Calculated properties

hybrid DFT (HSE06) run on amorphous InGaZnO_x (In/Ga/Zn molar ratio 2/1/2), O vacancy (charge +1; the missing O was bonded to 2 In and 1 Zn; nearest metals In at 2.0 Å, In at 2.1 Å, Zn at 2.3 Å, Zn at 2.9 Å and Ga at 3.6 Å) (remark: not checked against measurements; a learned potential made the glass; it may ionize in a larger cell) finished: excess energy over the mean of the next higher and next lower charge states (positive means never the ground state) = 0.06 eV
hybrid DFT (HSE06) run on amorphous ternary oxide containing gallium and zinc in a mole ratio of 1 to 5, O vacancy (charge +1; the missing O was bonded to 2 Ga and 1 Zn; nearest metals Ga at 1.6 Å, Zn at 1.8 Å, Ga at 2.1 Å, Zn at 3.4 Å and Zn at 3.4 Å) (remark: not checked against measurements; a learned potential made the glass) finished: excess energy over the mean of the next higher and next lower charge states (positive means never the ground state) = 0.89 eV
hybrid DFT (HSE06) run on amorphous InGaZnO4, O vacancy (charge +1; the missing O was bonded to 1 In, 2 Ga and 1 Zn; nearest metals Ga at 1.8 Å, Zn at 2.1 Å, In at 2.3 Å, Ga at 2.3 Å and Ga at 3.4 Å) (remark: not checked against measurements; a learned potential made the glass; it may ionize in a larger cell) finished: excess energy over the mean of the next higher and next lower charge states (positive means never the ground state) = 0.87 eV
hybrid DFT (HSE06) run on amorphous Ga-Zn oxide (Ga:Zn = 1:1), O vacancy (charge +1; the missing O was bonded to 2 Ga and 1 Zn; nearest metals Ga at 1.8 Å, Ga at 1.9 Å, Zn at 2.6 Å, Ga at 3.5 Å and Ga at 3.8 Å) (remark: not checked against measurements; a learned potential made the glass) finished: excess energy over the mean of the next higher and next lower charge states (positive means never the ground state) = 1.02 eV
hybrid DFT (HSE06) run on amorphous InGaZnO_x (In/Ga/Zn molar ratio 1/1/4), O vacancy (charge +1; the missing O was bonded to 1 In, 1 Ga and 2 Zn; nearest metals Ga at 1.8 Å, Zn at 2.2 Å, In at 2.5 Å, Zn at 2.6 Å and Zn at 3.2 Å) (remark: not checked against measurements; a learned potential made the glass) finished: excess energy over the mean of the next higher and next lower charge states (positive means never the ground state) = 0.72 eV
hybrid DFT (HSE06) run on amorphous ternary oxide containing indium and gallium in a mole ratio of 1 to 2, O vacancy (charge +1; the missing O was bonded to 1 In and 2 Ga; nearest metals Ga at 1.7 Å, In at 2.1 Å, Ga at 2.5 Å, In at 3.1 Å and Ga at 3.6 Å) (remark: not checked against measurements; a learned potential made the glass) finished: excess energy over the mean of the next higher and next lower charge states (positive means never the ground state) = 0.64 eV
hybrid DFT (HSE06) run on amorphous InGaZnO_x (In/Ga/Zn molar ratio 3/1/1), O vacancy (charge +1; the missing O was bonded to 4 In; nearest metals In at 2.2 Å, In at 2.2 Å, In at 2.3 Å, In at 2.3 Å and Ga at 3.8 Å) (remark: not checked against measurements; a learned potential made the glass; it may ionize in a larger cell) finished: excess energy over the mean of the next higher and next lower charge states (positive means never the ground state) = 0.50 eV
hybrid DFT (HSE06) run on amorphous In-Ga-Zn oxide (In:Ga:Zn = 1:3:6), O vacancy (charge +1; the missing O was bonded to 1 Ga and 3 Zn; nearest metals Zn at 2.1 Å, Zn at 2.2 Å, Zn at 2.5 Å, Ga at 2.5 Å and Ga at 3.1 Å) (remark: not checked against measurements; a learned potential made the glass) finished: excess energy over the mean of the next higher and next lower charge states (positive means never the ground state) = 0.99 eV
hybrid DFT (HSE06) run on amorphous InGaZnO_x (In/Ga/Zn molar ratio 1/3/2), O vacancy (charge +1; the missing O was bonded to 2 Ga and 1 Zn; nearest metals Ga at 1.6 Å, Zn at 1.9 Å, Ga at 2.5 Å, Ga at 3.0 Å and In at 3.5 Å) (remark: not checked against measurements; a learned potential made the glass; it may ionize in a larger cell) finished: excess energy over the mean of the next higher and next lower charge states (positive means never the ground state) = 0.31 eV
hybrid DFT (HSE06) run on amorphous ternary oxide containing gallium and zinc in a mole ratio of 5 to 1, O vacancy holding one H (charge 0; as H on metal; the missing O was bonded to 2 Ga and 1 Zn; nearest metals Ga at 1.8 Å, Ga at 2.0 Å, Zn at 2.4 Å, Ga at 3.1 Å and Ga at 3.1 Å) (remark: not checked against measurements; a learned potential made the glass) finished: excess energy over the mean of the next higher and next lower charge states (positive means never the ground state) = 1.29 eV
hybrid DFT (HSE06) run on amorphous ternary oxide containing indium and gallium in a mole ratio of 3 to 1, O vacancy (charge +1; the missing O was bonded to 2 In and 1 Ga; nearest metals Ga at 2.0 Å, In at 2.3 Å, In at 2.4 Å, Ga at 2.9 Å and In at 3.5 Å) (remark: not checked against measurements; a learned potential made the glass; it may ionize in a larger cell) finished: excess energy over the mean of the next higher and next lower charge states (positive means never the ground state) = 0.88 eV
hybrid DFT (HSE06) run on amorphous ternary oxide containing indium and gallium in a mole ratio of 1 to 1, O vacancy holding one H (charge 0; as H on metal; the missing O was bonded to 3 In and 1 Ga; nearest metals In at 1.6 Å, Ga at 2.2 Å, In at 2.3 Å, In at 3.3 Å and Ga at 3.6 Å) (remark: not checked against measurements; a learned potential made the glass) finished: excess energy over the mean of the next higher and next lower charge states (positive means never the ground state) = 0.79 eV
hybrid DFT (HSE06) run on amorphous ternary oxide containing gallium and zinc in a mole ratio of 2 to 1, O vacancy (charge +1; the missing O was bonded to 3 Ga; nearest metals Ga at 1.5 Å, Ga at 2.2 Å, Ga at 2.6 Å, Zn at 3.3 Å and Ga at 3.3 Å) (remark: not checked against measurements; a learned potential made the glass) finished: excess energy over the mean of the next higher and next lower charge states (positive means never the ground state) = 0.49 eV
hybrid DFT (HSE06) run on Ga2O3 (amorphous), O vacancy (charge +1; the missing O was bonded to 3 Ga; nearest metals Ga at 1.7 Å, Ga at 2.0 Å, Ga at 2.3 Å, Ga at 3.3 Å and Ga at 3.3 Å) (remark: not checked against measurements; a learned potential made the glass) finished: excess energy over the mean of the next higher and next lower charge states (positive means never the ground state) = 1.19 eV